Simulation summary

TiFeIr6 (P-6m2) by OFR2 (remark: not the ground state) -> total magnetic moment per atom 0.3 μB/atom
FeNi2Pd2Cu3 (P4mm) by PET-OMat-S (machine-learned potential) -> average volume per atom 13 Å^3/atom
C14 Laves phase TaCo2, +3.6% (10-10) biaxial strain by DFT-r2SCAN -> electronic density of states near the Fermi level (within about 0.4 eV) 1.420 states/eV per atom, strain-induced change in total energy 43.66 meV per atom, average in-plane stress (tensile positive) 14.91 GPa
kyanite (Al2SiO5) (P-1), uniaxially strained by +3% along [010] by evGW0@r²SCAN -> computed band gap 8.9 eV; vs lab value: unstrained Al2SiO5 (kyanite, P-1): band gap = 9.4 eV (300 K, normal-incidence specular reflectance)
Fe2Co2In (R-3m) by DFT-r2SCAN -> bulk modulus B0 152 GPa
BeHgSi2As4 (I-4) by SCAN (remark: doubtful) -> conduction-band effective mass 0.29 m₀
Nb4Ni3 (P6/mmm) by DFT-HSE06 -> electronic density of states near the Fermi level (within about 0.2 eV) 0.730 states/eV per atom, G_VRH 109.8 GPa, VRH-averaged elastic modulus E 280.5 GPa, single-crystal elastic constant C11 374.6 GPa, single-crystal elastic constant C12 124.2 GPa, single-crystal elastic constant C13 122.0 GPa
Ti8Ru3Ag (P4/mmm) by WC -> enthalpy of formation -0.4 eV/atom